With MACE-MPA-0 (machine-learned potential), we obtain for Al4As3Sb [R3m] a K_0 of 72 GPa.

With HSE06, we obtain for In4P2NSb [Pmm2] a calculated band gap of 0.00 eV.

Calculations on orthorhombic Ba2PtAu [Amm2] with PET-OMat-S (machine-learned potential) yield an E_form of -0.73 eV atom⁻¹.

Calculations on hexagonal HfTaB4 [P6/mmm] with RPA@r2SCAN yield an E_form of -0.85 eV atom⁻¹.